formula  system  method  remark  total-energy change from initial to final state [eV]
near-interface Si dangling bond with two O and one Si back-bonds at SiO₂ on Si(110)  1.4 Å into the amorphous SiO2 from interface 1, total charge 0, reaction: Si-H → H in one of that atom's back bonds  HISS  one path at one site in one model; the bonds that change differ from those named; the same calculation in HSE06 missed its lab check  1.93
an N dangling bond (backed by two Si) near the interface of Si3N4 on the polar faces of GaN  4.8 Å into the amorphous Si3N4 from interface 2, the N face, (000-1), of GaN against Si3N4, total charge 0, reaction: N-H + H′2 → N-H′ + HH′  r2SCAN  one path at one site in one model; not checked against measurements  0.00
near-interface As dangling-bond trap with Al, Ga and In back bonds (one of each) for Al₂O₃ on As-terminated In₀.₅Ga₀.₅As(001)  1.1 Å into the In0.5Ga0.5As from interface 1, the upper As-terminated (001) face of In0.5Ga0.5As against Al2O3, total charge 0, reaction: As• + H2 → As-H + H  HSE06  one path at one site in one model; the released atom ends up bonded, not free; not checked against measurements  -0.29
regular Zn–O bond near the interface between amorphous InGaZnO₄ and amorphous SiO₂ on top of it  0.6 Å into the amorphous SiO2 from interface 1, total charge 0, reaction: among the atoms of Zn-O + NH3, a step that breaks In-O, In-O, Zn-O, Zn-O, Zn-O, Si-N and N-H and forms In-O, Zn-N, Zn-O, Zn-N and O-H  r2SCAN  one path at one site in one model; may include a change elsewhere in the stack; not checked against measurements  2.35